Computed values

r²SCAN gives trigonal Al2SrSi2 (P-3m1) (at 1 GPa) a change in cell volume of -1.507 %.
GGA-PBEsol predicts that tetragonal Bi2PbTe4 (I-4m2) (at 3 GPa) has a change in cell volume of -6.350 %.
GGA-PBE predicts that trigonal AlSbO4 (P3_121) (at 1.5 GPa) has a change in cell volume of -6.252 %.
GGA-PBEsol predicts that hexagonal WRuCN (P-6m2) (at 12 GPa) has a change in cell volume of -3.150 %.
PBE+D3(BJ) predicts that trigonal Se (P3_221) (at 1.5 GPa) has a change in cell volume of -5.160 %.
GGA-PBEsol gives tetragonal Re2AuNaO8 (I-4) (at 1.5 GPa) a change in cell volume of -3.405 %.
GGA-PBEsol gives ZrTaNb2N4 (R-3m) (at 8 GPa) a change in cell volume of -2.360 %.
GGA-PBE predicts that tetragonal GaCuFeCr (P4mm) (at 4 GPa) has a change in cell volume of -3.254 %.
GGA-PBE gives TiNbO4 (P-4m2) (at 2.5 GPa) a change in cell volume of -1.761 %.
GGA-PBEsol gives rhombohedral NbTaC2 (R-3m) (at 6 GPa) a change in cell volume of -1.730 %.
rev-vdW-DF2 gives hexagonal ReMoSe4 (P-6m2) (at 3 GPa) a change in cell volume of -5.708 %.
PBE+D3(BJ) gives tetragonal MoW3Se12 (P4) (at 2 GPa) a change in cell volume of -8.090 %.
PBE+D3(BJ) gives trigonal W2SeTe3 (P3m1) (at 2 GPa) a change in cell volume of -3.500 %.
GGA-PBE gives Nb5Mn5Si6 (P31m) (at 6 GPa) a change in cell volume of -3.533 %.
r²SCAN gives trigonal Al5YN6 (P-3m1) (at 8 GPa) a change in cell volume of -3.029 %.
GGA-PBE gives tetragonal B12PbSn (P4/mmm) (at 3 GPa) a change in cell volume of -1.896 %.
GGA-PBEsol predicts that tetragonal TaTiO4 (P-4m2) (at 16 GPa) has a change in cell volume of -6.756 %.
GGA-PBEsol gives PbGe7 (P3m1) (at 2 GPa) a change in cell volume of -3.159 %.
PBE+D3(BJ) gives tetragonal ZnSnO2 (P4mm) (at 2 GPa) a change in cell volume of -6.105 %.
GGA-PBE predicts that rhombohedral Ga7CCl12 (R-3) (at 2 GPa) has a change in cell volume of -5.777 %.
GGA-PBEsol predicts that trigonal AlCuTe2 (P3m1) (at 4 GPa) has a change in cell volume of -6.074 %.
PBE+D3(BJ) predicts that 1T-TaS2 (P-3m1) (at 2 GPa) has a change in cell volume of -3.661 %.
GGA-PBE gives trigonal AlIn2N3 (P-3m1) (at 2 GPa) a change in cell volume of -1.054 %.
GGA-PBEsol predicts that tetragonal PbAgAs (P4_2/mmc) (at 1.5 GPa) has a change in cell volume of -3.173 %.
GGA-PBEsol gives tetragonal AlMnLa2O6 (P4/mmm) (at 2.5 GPa) a change in cell volume of -1.192 %.
r2SCAN+D3(BJ) gives tetragonal SnZnCu2O4 (P4mm) (at 4 GPa) a change in cell volume of -8.853 %.
GGA-PBE predicts that Nb2C (P-3m1) (at 3 GPa) has a change in cell volume of -1.315 %.
GGA-PBEsol predicts that hexagonal BiRuZr (P-62m) (at 4 GPa) has a change in cell volume of -2.375 %.
GGA-PBEsol gives tetragonal Ti2CaSrO6 (I-42m) (at 6 GPa) a change in cell volume of -3.041 %.
GGA-PBEsol gives tetragonal BiAgCs2IBr5 (I4mm) (at 4 GPa) a change in cell volume of -10.72 %.
PBE+D3(BJ) predicts that trigonal Mg2Br3I (P3m1) (at 1 GPa) has a change in cell volume of -4.561 %.
r²SCAN gives tetragonal HfSnO2S (P4/mmm) (at 4 GPa) a change in cell volume of -2.993 %.